Compound, Space group, Functional, Result, observed
K₂UZrO₆, Fm3̄m, DFT (LDA), high-frequency dielectric constant ε_∞ 5.01; frequency of the lowest-lying optic mode at the zone centre 24 1/cm; ω_max(Γ) with LO–TO splitting 854 1/cm; mean infrared-active phonon frequency 207 1/cm, -
RbMgHF₂, P6₃/mmc, DFT-HSE06, theoretical lowest direct bandgap 6.09 eV, -
phenacite-type Ge₃N₄, -, DFT-PBEsol, volumetric mass density 5.25 g/cm³, Ge3N4 (phase not stated): density 5.25 g/cm³ (300 K)
Ga(NH₃)F₃, Aem2, r2SCAN+rVV10, formation energy per atom -1.7 eV/atom, -